Calculations on the (120) surface of C₃O₆N₈ in #18 with r²SCAN+rVV10 yield a surface energy of 0.17 J/m².
Calculations on the (111) surface of ScBiO₃ in #15 with DFT (r2SCAN) yield a surface energy of 0.76 J/m².
With DFT (r2SCAN), we obtain for the (112) surface of Bi₄Ca₃ in #63 a surface energy of 0.41 J/m².
Calculations on the (10-12) surface of Ti10Sn3Sb3 in P-62m with r²SCAN+rVV10 yield a surface energy of 1.41 J/m².
With DFT (r2SCAN), we obtain for the (001) surface of AlGaBaO₄ in #5 a surface energy of 1.07 J/m².
With r²SCAN+rVV10, we obtain for the (0001) surface of LaTlSe₂ in #166 a surface energy of 0.31 J/m².
Calculations on the (12̄0) surface of Hf₃Lu₄O₁₂ in #2 with DFT (r2SCAN) yield a surface energy of 1.20 J/m².
Calculations on the (101̄0) surface of MoHfN₂ in #187 with DFT (r2SCAN) yield a surface energy of 1.42 J/m².
Calculations on the (120) surface of 3C-IrSrO₃ with DFT (r2SCAN) yield a surface energy of 1.26 J/m².
Calculations on the (010) surface of CrNa₂O₄ in #63 (no spin) with DFT (r2SCAN) yield a surface energy of 0.33 J/m².
With DFT (r2SCAN), we obtain for the (311̄) surface of Ir₂Co₅ in #12 a surface energy of 2.16 J/m².
Calculations on the (001) surface of Cu2ZnSiTeS3 in Cm with DFT (r2SCAN) yield a surface energy of 0.42 J/m².
Calculations on the (150) surface of LaAg4Ga2 in Cmmm with DFT (r2SCAN) yield a surface energy of 0.99 J/m².
With DFT (r2SCAN), we obtain for the (202̄1) surface of Cd₄SrLi in #187 a surface energy of 0.71 J/m².
Calculations on the (110) surface of Cu2HgSiTe3S in Cm with r²SCAN+rVV10 yield a surface energy of 0.48 J/m².
With DFT (r2SCAN), we obtain for the (311̄) surface of YPb₂SbO₆ in #15 (remark: perhaps lowered by a distortion) a surface energy of 1.01 J/m².
With DFT (r2SCAN), we obtain for the (112̄0) surface of Y₆Ca₂SrO₁₂ in #174 a surface energy of 1.07 J/m².
With r²SCAN+rVV10, we obtain for the (120) surface of beta-NaFeO2-type MgSiN₂ a surface energy of 2.49 J/m².
With DFT (r2SCAN), we obtain for the (110) surface of ZrTb₂Se₅ in #62 a surface energy of 0.66 J/m².
Calculations on the (101̄) surface of Ta₃ScO₉ in #11 with DFT (r2SCAN) yield a surface energy of 1.07 J/m².
Calculations on the (212) surface of ordered Mg₀.₅Zn₀.₅Ga in #123 with DFT (r2SCAN) yield a surface energy of 0.67 J/m².
With DFT (r2SCAN), we obtain for the (100) surface of ZnNa₂Br₄ in #62 a surface energy of 0.18 J/m².
Calculations on the (145̄0) surface of Sr₆YAlB₆O₁₈ in #148 with DFT (r2SCAN) yield a surface energy of 1.16 J/m².
With r²SCAN+rVV10, we obtain for the (100) surface of SnAl₂Cl₈ in #15 a surface energy of 0.07 J/m².